formula, space group, case, theory, remark, result
Ca4N2BrI, R-3m, -, optB88-vdW, -, volume per atom 21.4 Å³/atom
LiNi9Pd2, "P-3m1, no. 164", -, DFT (PBEsol), -, computed energy band gap 0.00 eV
AsMg2O6Sb, "Cmcm, no. 63", -, DFT (PBEsol), -, average high-frequency dielectric constant 3.591; directionally averaged long-wavelength refractive index 1.895
Al5AsN2P2, "Imm2, no. 44", at the lattice parameters of Ga5N2P2As, DFT (PBEsol), without LO-TO splitting, highest optical phonon frequency at Γ 561 1/cm